compound  symmetry  system  functional  volume [Å³ per atom]
AgSbSe$_2$ (silver antimony selenide)  P4/mmm  -  DFT (PBE)  24.0
indium aluminum phosphide (InAlP$_2$)  Ima2  -  PET-OMat-S (machine-learned potential)  23.5
tin silicide (SnSi$_2$)  Cm  +3.6% uniaxial strain along [100]  GFN1-xTB (tight binding)  25.0
Ni-Au-In compound Ni$_7$AuIn$_4$  P-6m2  at 8 GPa  MACE-MPA-0 (machine-learned potential)  14.2